Computed values

α-Al2O3 (R-3c), N on O's site next to interstitial Cu, charge +2, spin 1, about C1 symmetry, nucleus: O with 4 Al at 1.90 to 2.08 Å and 1 Cu at 2.01 Å, 2.01 Å from the atom with the most spin by HSE06 → principal ¹⁷O hyperfine value (smallest in size) -3.05 MHz, principal ¹⁷O hyperfine value (middle in size) -3.14 MHz, principal ¹⁷O hyperfine value (largest in size) -17.7 MHz, core-polarization part of the isotropic ¹⁷O hyperfine coupling 3.38 MHz